DFT results

Formula	Case	Theory	Remark	Result
w-CoO(0001) with a bridging OH density of 5.7 × 10¹⁴ cm⁻² (Co native oxide model)	reaction Mo(NtBu)2(NMe2)2 → Mo(NtBu)2(NMe2)* + NMe2* (Mo(NtBu)2(NMe2)2 = bis(tert-butylimido)bis(dimethylamido)molybdenum), 1.40 nm² surface unit cell, gas-phase pressure of 10 Pa	transition-state theory on optB88-vdW//r²SCAN+rVV10	r2SCAN+rVV10 missed its lab check on sticking probabilities; a lower path may exist; the product can fall back, so it assumes a further step that takes 1 s; this method nearly closes the oxide's gap; with estimated vibrations	log10 of the net turnover frequency in s⁻¹ at 150 °C, neglecting competing reactions 0.4; log10 of the net turnover frequency in s⁻¹ at 250 °C, neglecting competing reactions -2.4; log10 of the net turnover frequency in s⁻¹ at 350 °C, neglecting competing reactions -5.1; log10 of the net turnover frequency in s⁻¹ at 450 °C, neglecting competing reactions -7.1
amorphous HfO₂ (6.7 OH nm⁻²) with co-adsorbed WCl₄ and Cl from WCl₅ dissociation	reaction WCl4* + H2 → WHCl3* + HCl, 1.19 nm² surface unit cell, gas-phase pressure of 10 Pa	transition-state theory on r²SCAN+rVV10	not checked against measurements; one patch of a glass that a learned potential made	log10 of the net turnover frequency in s⁻¹ at 150 °C, neglecting competing reactions -11.7; log10 of the net turnover frequency in s⁻¹ at 250 °C, neglecting competing reactions -8.9; log10 of the net turnover frequency in s⁻¹ at 350 °C, neglecting competing reactions -7.0; log10 of the net turnover frequency in s⁻¹ at 450 °C, neglecting competing reactions -5.7
clean W(110) surface	reaction MoCl5 → MoCl4* + Cl* at a full inhibitor layer of imidazole (bound by imidazole → C3H3N2* + ½ H2; 6.1 per nm²), 1.48 nm² surface unit cell, gas-phase pressure of 10 Pa	transition-state theory on rev-vdW-DF2//r²SCAN+rVV10	not checked against measurements; each molecule is taken to wait as the bound ion; other bonds change too; the adsorbed precursor is ionized, so this holds only at about one per cell; the inhibitors move aside, over an unknown barrier; the product can fall back, so it assumes a further step that takes 1 s; with estimated vibrations	log10 of the net turnover frequency in s⁻¹ at 250 °C, neglecting competing reactions -8.6; log10 of the net turnover frequency in s⁻¹ at 400 °C, neglecting competing reactions -6.9; log10 of the net turnover frequency in s⁻¹ at 550 °C, neglecting competing reactions -5.8
bare TiN(100)	reaction [C6H6N]* + Ru(acac)2(CO)2 → [C6H6N]Ru(acac)2(CO)* + CO (Ru(acac)2(CO)2 = bis(acetylacetonato)dicarbonylruthenium) at a full inhibitor layer of aniline (bound by aniline → C6H6N* + ½ H2; 4.5 per nm²), less one molecule per cell,, 1.78 nm² cell, gas at 10 Pa	transition-state theory on r²SCAN+rVV10	not checked against measurements; with estimated vibrations	log10 of the net turnover frequency in s⁻¹ at 150 °C, neglecting competing reactions -26.7; log10 of the net turnover frequency in s⁻¹ at 250 °C, neglecting competing reactions -22.6; log10 of the net turnover frequency in s⁻¹ at 350 °C, neglecting competing reactions -19.8
clean Ru(0001) surface	reaction HfI4 → HfI4* (between the inhibitors) at a full inhibitor layer of 3-hexyne (bound by hexyne → C6H9* + ½ H2; 3.2 per nm²), less one molecule per cell,, 1.57 nm² surface unit cell, gas-phase pressure of 10 Pa	transition-state theory on optB88-vdW//r²SCAN+rVV10	not checked against measurements; from a constrained structure, not a true saddle; the inhibitors move aside, over an unknown barrier; the top may be a constrained point on the way into the layer; with estimated vibrations	log10 of the net turnover frequency in s⁻¹ at 150 °C, neglecting competing reactions 0.0; log10 of the net turnover frequency in s⁻¹ at 250 °C, neglecting competing reactions -0.3; log10 of the net turnover frequency in s⁻¹ at 350 °C, neglecting competing reactions -0.4
amorphous SiO2 with 4.1 OH per nm²	reaction O-H* + Ru(EtCp)2 → O-Ru(EtCp)* + EtCpH (Ru(EtCp)2 = bis(ethylcyclopentadienyl)ruthenium) at a full inhibitor layer of trimethoxy(phenyl)silane (bound by SiPh(OMe)3 + H* → SiC8H11O2* + CH4O; 2.1 per nm²), less one molecule per cell,, 1.45 nm² cell, gas at 10 Pa	transition-state theory on HSE06-D3(BJ)//r²SCAN+rVV10	not checked against measurements; one patch of a glass that a learned potential made; the product can fall back, so it assumes a further step that takes 1 s; the reference layer relaxed to a lower form; the slab has a lower form; with estimated vibrations	log10 of the net turnover frequency in s⁻¹ at 150 °C, neglecting competing reactions -20.5; log10 of the net turnover frequency in s⁻¹ at 250 °C, neglecting competing reactions -16.0; log10 of the net turnover frequency in s⁻¹ at 350 °C, neglecting competing reactions -12.7
clean Cu(111) surface	reaction Ru(tmm)(CO)3 → Ru(CO)3* + tmm* (Ru(tmm)(CO)3 = tricarbonyl(trimethylenemethane)ruthenium) at a full inhibitor layer of octylphosphonic acid (bound by OctPO3H2 → PC8H18O3* + ½ H2; 5.4 per nm²), less one molecule per cell,, 1.48 nm² surface unit cell, gas-phase pressure of 10 Pa	transition-state theory on r²SCAN+rVV10	not checked against measurements; a surface atom is drawn up, over an unknown barrier; from a constrained structure, not a true saddle; its electronic state is in doubt; the final products' energy is unknown; the inhibitors move aside, over an unknown barrier; the reference layer relaxed to a lower form; with estimated vibrations	log10 of the net turnover frequency in s⁻¹ at 150 °C, neglecting competing reactions -42.4; log10 of the net turnover frequency in s⁻¹ at 250 °C, neglecting competing reactions -34.4; log10 of the net turnover frequency in s⁻¹ at 350 °C, neglecting competing reactions -28.9
amorphous Si3N4 with 4.3 NH2 and 4.3 NH per nm²	reaction N-H* + HfCp(NMe2)3 → N-Hf(C5H5)(NMe2)2* + HNMe2 (HfCp(NMe2)3 = (cyclopentadienyl)tris(dimethylamido)hafnium), 1.16 nm² cell, gas at 10 Pa	transition-state theory on r²SCAN+rVV10	this method missed its lab check on sticking probabilities; a lower, reacted state exists; its edge-sharing tetrahedra may be unusually reactive; one patch of a glass that a learned potential made; the slab has a lower form	log10 of the net turnover frequency in s⁻¹ at 150 °C, neglecting competing reactions 1.5; log10 of the net turnover frequency in s⁻¹ at 250 °C, neglecting competing reactions 0.4; log10 of the net turnover frequency in s⁻¹ at 350 °C, neglecting competing reactions -0.4; log10 of the net turnover frequency in s⁻¹ at 450 °C, neglecting competing reactions -0.9
a-Al₂O₃ with an OH site density of 7.2 sites/nm²	reaction O-[C3H9Si]* + ZnEt2 → O-ZnEt* + [C3H9Si]Et (ZnEt2 = diethylzinc) at a full inhibitor layer of (dimethylamino)trimethylsilane (bound by SiMe3(NMe2) + H* → SiC3H9* + C2H7N; 2.7 per nm²), less one molecule per cell,, 1.11 nm² surface unit cell, gas-phase pressure of 10 Pa	transition-state theory on optB88-vdW//r²SCAN+rVV10	not checked against measurements; one patch of a glass that a learned potential made; the slab has a lower form; with estimated vibrations	log10 of the net turnover frequency in s⁻¹ at 150 °C, neglecting competing reactions -16.6; log10 of the net turnover frequency in s⁻¹ at 250 °C, neglecting competing reactions -13.0; log10 of the net turnover frequency in s⁻¹ at 350 °C, neglecting competing reactions -11.1
bare cubic TaN(100), distorted	reaction [C4H12NSi]* + Hf(NMe2)4 → NMe2* + [C4H12NSi]Hf(NMe2)3* (Hf(NMe2)4 = tetrakis(dimethylamido)hafnium) at a full inhibitor layer of bis(dimethylamino)dimethylsilane (bound by SiMe2(NMe2)2 → SiC4H12N* + C2H6N*; 1.3 per nm²), 1.54 nm² surface unit cell, gas-phase pressure of 10 Pa	transition-state theory on optB88-vdW//r²SCAN+rVV10	not checked against measurements; from a constrained structure, not a true saddle; its electronic state is in doubt; the final products' energy is unknown; the ideal slab's distortion is peculiar to this cell; with estimated vibrations	log10 of the net turnover frequency in s⁻¹ at 150 °C, neglecting competing reactions -38.6; log10 of the net turnover frequency in s⁻¹ at 250 °C, neglecting competing reactions -32.9; log10 of the net turnover frequency in s⁻¹ at 350 °C, neglecting competing reactions -29.0